DFT results

Sb2Te2S [R-3m] was studied in r2SCAN+rVV10 with HSE06 band edges, where its p type limit above valence band equals -0.33 eV and its n type limit below conduction band equals 0.08 eV.
Within r2SCAN, a self-trapped hole (STH) in MgSeO$_{4}$ (magnesium selenate) [Pnma] is found to have a trapping energy of 0.91 eV, a level above valence band of 2.40 eV, a distortion energy of 1.49 eV and a hopping barrier of 0.33 eV.
Within HSE06, the (103) surface plane of Cu$_{2}$O$_{5}$S$_{2}$Sc$_{2}$Sr$_{3}$ [I4/mmm] (Sr-terminated, with CuO (out of CuScO$_{2}$) and S beneath, from the bulk band edges) is found to have an electron affinity of 0.39 eV.
Within r2SCAN with HSE06 band edges, a Ta-on-Sr antisite defect (Ta$_{\mathrm{Sr}}$) in O$_{9}$Sr$_{4}$Ta$_{2}$ [P6$_{3}$/m] (2b position, fractional coordinates 0, 0, 0) (remark: From another starting structure this defect rearranged the whole cell, so a lower form exists, its energies are upper limits, and its levels may be wrong) is found to have a unpaired electrons (charge +3) of 0.00, a unpaired electrons (charge +2) of 1, a unpaired electrons (charge +1) of 2, a unpaired electrons (charge 0) of 3, a unpaired electrons (charge -1) of 0.00 and a unpaired electrons (charge -3) of 2.